r2SCAN+rVV10 predicts that CsNiF5 (space group Immm, no. 71) (remark: the magnetic order is undecided) has a net spin moment of 0.08 μ_B/atom.

r2SCAN+rVV10 gives RbMgBO3 (space group P2_13, no. 198) a net spin moment of 0.00 μ_B/atom.

DFT-PBEsol predicts that BaIr2P2 (space group I4/mmm, no. 139) has a net spin moment of 0.00 μ_B/atom.

r2SCAN+rVV10 gives Li4AgB2 (space group P-3m1, no. 164) a net spin moment of 0.00 μ_B/atom.

r2SCAN+rVV10 predicts that ScZrTe4I (space group Pmm2) has a net spin moment of 0.00 μ_B/atom.

DFT (r2SCAN) gives L21 ScPd2Al a net spin moment of 0.00 μ_B/atom.

DFT (r2SCAN) predicts that V2Fe4H (space group P4/mmm) has a net spin moment of 1.04 μ_B/atom.

DFT-PBEsol predicts that iridium(IV) oxide (space group P-3m1, no. 164) has a net spin moment of 0.00 μ_B/atom.

hybrid DFT (HSE06) gives Bi2CdHfO6 (space group R3, no. 146) a net spin moment of 0.00 μ_B/atom.

DFT-PBE gives Y2Ag2Cd (space group I4/mmm, no. 139) a net spin moment of 0.00 μ_B/atom.

DFT-PBEsol predicts that LiYAuTl (space group F-43m, no. 216) has a net spin moment of 0.00 μ_B/atom.

DFT (r2SCAN) gives CsKHfCl6 (space group P2_1/m, no. 11) a net spin moment of 0.00 μ_B/atom.

DFT (r2SCAN) gives Rb3PdH5 (space group P4/mbm, no. 127) a net spin moment of 0.00 μ_B/atom.

r2SCAN+rVV10 gives lithium tetraiodozincate (space group I-4, no. 82) a net spin moment of 0.00 μ_B/atom.

hybrid DFT (HSE06) gives K2Pd(CN)4 (space group P-1) a net spin moment of 0.00 μ_B/atom.

DFT-PBE predicts that LiNbPtCd (space group F-43m) has a net spin moment of 0.00 μ_B/atom.